dissociation of adsorbed CH₃CH₂I into adsorbed C₂H₅ and I on the Rh(111) surface precovered with 1.9 MeCp ligands per nm², simulation cell of 1.57 nm² in the surface plane by rev-vdW-DF2 (remark: this method missed its lab check on clean surfaces' barriers) -> barrier height from the adsorbed reactant to the transition state 0.36 eV, transition-state energy relative to the separately adsorbed products 1.65 eV
conversion of adsorbed Ru(acac)2(CO)₂ into adsorbed Ru(acac)2(CO) plus adsorbed CO on Ru(0001) covered beforehand with 12.6 Si per nm², 1.59 nm² cell, acac: acetylacetonate by optB88-vdW//rev-vdW-DF2 (remark: the same calculation in rev-vdW-DF2 missed its lab check on clean surfaces' barriers; the surface itself rearranges; an adsorbed state may be short-lived; the layer has a lower arrangement that the search missed; the search may have missed a lower arrangement of the layer; DFT didn't follow the whole path) -> barrier height from the adsorbed reactant to the transition state 1.12 eV
cleavage of HCN* into CN* and H* on Ir(111) with 6.8 CN per nm² preadsorbed, simulation cell of 1.03 nm² in the surface plane by r²SCAN+rVV10//rev-vdW-DF2 (remark: the same calculation in rev-vdW-DF2 missed its lab check on clean surfaces' barriers; the barrier may be too high, as the path starts above the reactants' lowest state; the layer rearranges into a higher form than its reference, and a lower one may exist; the search may have missed a lower arrangement of the layer) -> barrier height from the adsorbed reactant to the transition state 2.05 eV, energy of the activated complex relative to the reactant in the gas phase 0.52 eV, change in apparent activation energy relative to the clean surface, both measured from the gas phase 1.12 eV